Crystal; Functional; Remark; Minimum thermal conductivity κ_min at 300 K from the Cahill model [W/(m·K)]; κ_min (Cahill-Pohl, high-T limit) [W/(m·K)]; Longitudinal sound speed cL [km/s]; Transverse speed of sound [km/s]
melt-quenched amorphous La₂O₃–HfO₂ (40.8 mol% La₂O₃, 59.2 mol% HfO₂); r2SCAN+rVV10; a learned potential made the glass; 0.74; 0.80; 4.40; 2.21
an amorphous solid of 53.5% N, 46.5% Si by atoms, at 2.68 g/cm³; r2SCAN+rVV10; a learned potential made the glass; 1.5; 2.1; 9.50; 5.74
melt-quenched amorphous Si₀.₉₅Y₀.₀₅O₀.₄₄N₁.₀₂; r2SCAN+rVV10; a learned potential made the glass; 1.5; 2.1; 8.84; 5.07
melt-quenched amorphous Ta₂O₅–HfO₂–ZrO₂–SiO₂ (41.8 mol% Ta₂O₅, 25.5 mol% HfO₂, 25.5 mol% ZrO₂, 7.1 mol% SiO₂); r2SCAN+rVV10; a learned potential made the glass; 0.83; 0.91; 4.49; 2.37